First-principles data

Within optB88-vdW//rev-vdW-DF2, the reaction Ir(C2H4)2(acac)* + O* → Ir(CH3C(O)CC(CH3)O)(C2H4)2* + OH* on Ir(211) precovered with 7.7 O per nm² (1.82 nm² cell, acac: acetylacetonate) (remark: the same calculation in rev-vdW-DF2 missed its lab check on clean surfaces' barriers; the barrier may be too high, as the path starts above the reactants' lowest state) is found to have an activation energy relative to the separately adsorbed reactants of 2.72 eV.
Within r2SCAN+rVV10//rev-vdW-DF2, the reaction Rh(acac)(cod)* + O* → Rh(cyclo[CH2CH2CHCHCH2CHCHCH])(acac)* + OH* on Rh(100) (acac: acetylacetonate, cod: 1,5-cyclooctadiene) (remark: the same calculation in rev-vdW-DF2 missed its lab check) is found to have an activation energy relative to the separately adsorbed reactants of 1.42 eV.
Within optB88-vdW//rev-vdW-DF2, the reaction CH3NC(CH3)O* + O* → CH3C(O)NCH2* + OH* on Co(0001) (remark: the same calculation in rev-vdW-DF2 missed its lab check) is found to have an activation energy relative to the separately adsorbed reactants of 1.36 eV.
the reaction Ni(tmeda)Cl* + Al(CH3)2Cl2* → Ni(tmeda)(CH3)Cl* + Al(CH3)Cl2* on Al-terminated NiAl(100) (tmeda: tetramethylethylenediamine) was studied in optB88-vdW//rev-vdW-DF2 (remark: the same calculation in rev-vdW-DF2 missed its lab check), where its activation energy relative to the separately adsorbed reactants equals 1.71 eV.
H2O* + F* -> HF* + OH* on Pt (111) was studied in rev-vdW-DF2 (remark: this method missed its lab check; a lower minimum lies just before the saddle; the saddle is mainly another motion than the bond's breaking; the top lies below the separated reactants or products), where its activation energy relative to the separately adsorbed reactants equals -0.11 eV.
the reaction MoH2Cp2* + H* → MoH2(Cp)* + CpH* on Si-terminated tetragonal MoSi2(112) precovered with 7.3 H per nm² (1.65 nm² cell) was studied in RPBE//rev-vdW-DF2 (remark: the surface itself rearranges; the path may rise further; only an estimate, as no saddle converged), where its activation energy relative to the separately adsorbed reactants equals 1.79 eV.
Within rev-vdW-DF2, the elementary step *Al(CH3)3 + *WOF4 → *Al(CH3)3F + *WOF3 on the W(110) surface (remark: this method missed its lab check; further bonds break past the saddle) is found to have an activation energy relative to the separately adsorbed reactants of 0.21 eV.